Simulation summary

rVV10 run on Co2CrTe4 (P-42m) (remark: not the ground state) finished: volume = 26 Å³ per atom
r2SCAN+SOC run on Ba2NbO6Zr (Fm-3m) finished: volume = 14 Å³ per atom
DFT (PBEsol) run on GaPS2Se2 (C2) finished: volume = 24 Å³ per atom
r2SCAN meta-GGA run on Pb2SnSTe2 (P3m1), at 3 GPa finished: volume = 29 Å³ per atom
DFT (PBEsol) run on AlAsB3Sb3 (Pm) finished: volume = 19 Å³ per atom
PET-OMat-S (machine-learned potential) run on Cu2SnTe3 (Imm2), external pressure of 3 GPa finished: volume = 28 Å³ per atom
MS-PBEl run on PdTa2 (I4/mcm) finished: volume = 17 Å³ per atom
MS2 run on Ca4Cu (Pm-3m) finished: volume = 37 Å³ per atom